At the rSCAN level, BaAg2PbSi in I4mm shows a DOS within ~0.2 eV of EF of 0.367 states/eV per atom.
According to r²SCAN, Cr3W in Immm has a DOS within ~0.2 eV of EF of 0.618 states/eV per atom and a mean Fermi speed of 5.063 10⁵ m/s.
At the MS0 level, Hf3IrAu2Al3 in P-62m (at 8 GPa) shows a DOS within ~0.2 eV of EF of 0.431 states/eV per atom.
At the AM05 level, TiNb2Si3Ge3 in C2 shows a DOS within ~0.2 eV of EF of 0.271 states/eV per atom.
According to r²SCAN, W3Mo4 in I4/mmm (remark: doubtful) has a DOS within ~0.2 eV of EF of 0.458 states/eV per atom.
At the MS-PBEl level, Zn2GaMg in Pmma shows a DOS within ~0.2 eV of EF of 0.302 states/eV per atom.
At the mTASK level, Co3Ni in P-6m2 shows a DOS within ~0.2 eV of EF of 0.665 states/eV per atom, a mean Fermi speed of 4.250 10⁵ m/s, a near-EF spin polarization of -66.94 % and a maximum local spin moment of 1.916 μ_B.
At the r²SCAN level, TiZr2C2 in Immm shows a DOS within ~0.2 eV of EF of 0.498 states/eV per atom.
At the rev-vdW-DF2 level, HfVS3Te in P3m1 (-3% biaxial strain in the (0001) plane) shows a DOS within ~0.2 eV of EF of 0.386 states/eV per atom, a near-EF spin polarization of 9.27 %, a maximum local spin moment of 0.916 μ_B, a strain-induced change in total energy of 17.24 meV per atom and a ⟨σ∥⟩ (tension positive) of -4.339 GPa.
At the AM05 level, In3Sb2As in I4/mmm (+1.6% uniaxial strain along [110]) shows a DOS within ~0.2 eV of EF of 0.587 states/eV per atom.
According to LDA, DyCuPb in F-43m has a DOS within ~0.2 eV of EF of 5.794 states/eV per atom, a mean Fermi speed of 0.288 10⁵ m/s, a near-EF spin polarization of -96.84 % and a maximum local spin moment of 4.734 μ_B.
According to PBEsol, FeNi3Si2 in P-6m2 has a DOS within ~0.2 eV of EF of 0.716 states/eV per atom, a near-EF spin polarization of -13.54 % and a maximum local spin moment of 0.867 μ_B.